Calculated properties

[SCAN] cubic Ti-Fe-Ru-Al compound Ti4Fe3RuAl8 [P-43m, cubic] (remark: doubtful: it includes the strain energy of another functional's geometry): alloy formation enthalpy from the F-43m parent compounds TiRuAl2 and TiFeAl2 = 1.133 meV atom⁻¹